Simulation summary

near-interface V_Si in a SiO2/Si0.75Ge0.25(001) stack (Si0.75Ge0.25 strained to Si) (3.3 Å into the Si0.75Ge0.25 from interface 2, at a site bonded to 1 Ge + 3 Si) was studied in TASK (remark: one site in one model; shallow levels aren't counted; the defect moves or rebonds away from this site), where its charge state stable throughout the band gap of Si0.75Ge0.25 equals -1 e.

Within HISS, a Si dangling bond (backed by two Ge and one Si) with added OH near the interface of HfO2/SiO2 on Si0.75Ge0.25(001) strained to Si (0.6 Å into the Si0.75Ge0.25 from interface 4, the lower (001) face of Si0.75Ge0.25 against SiO2) (remark: one site in one model; shallow levels aren't counted; a lower structure may be missing) is found to have a charge state stable throughout the band gap of Si0.75Ge0.25 of 0.00 e.